When orthorhombic Zn$_{3}$Se$_{2}$Te [Imm2, #44] is calculated with HSE06 (remark: without LO-TO splitting), the highest phonon wavenumber at q = 0 (without LO–TO splitting) is 213 cm-1.